Calculated properties

## GeSe2 (#122), substitutional Nb impurity at the Ge site, 1 in 10
LDA results
remark: doubtful
theoretical widest gap near the Fermi level: 0.748 eV
measured: undoped GeSe2 (amorphous, glass): optical gap 2.24 eV (approximate)

## hexagonal ZrO, substitutional Sb impurity at the Zr site (6-fold site), 16.7% Sb
LDA results
density of states within about 0.4 eV of the Fermi level: 0.286 states/eV per atom

## OsCl4 (#65), substitutional vanadium impurity at the Os site, 1 in 6
r²SCAN+D3(BJ) results
lattice constant a: 7.960 Å
lattice constant b: 8.355 Å
lattice constant c: 3.562 Å
mean distance from the doped site to its 6 nearest neighbours: 2.330 Å
change in volume per atom: 0.042 %

## Pt2Mo5Nb (#115), substitutional Zn impurity at the Pt site, 1 in 8
r2SCAN results
lattice constant a: 5.005 Å
lattice constant c: 5.016 Å
mean distance from the doped site to its 12 nearest neighbours: 2.766 Å
change in volume per atom: -0.435 %

## CdHg2Ti (#123), neutral Hg-site vacancy, 32-atom cell, from the pure elements
r2SCAN results
formation energy: 0.89 eV

## AlInLa (#157), neutral native Al interstitial, 27-atom cell, from the pure elements
r2SCAN results
remark: doubtful: a reported test of magnetic order or of stability may not show what is said of it
formation energy: -0.93 eV

## WSnCdO6 (#102)
PBEsol results
hole mass (harmonic mean over directions): 2.021 m_e
shear modulus (Hill average): 64.75 GPa
Young's modulus (Hill average): 173.0 GPa
elastic constant C11: 217.1 GPa
elastic constant C12: 159.3 GPa

## Cu2Au7 (#162)
TM results
density of states within about 0.4 eV of the Fermi level: 0.280 states/eV per atom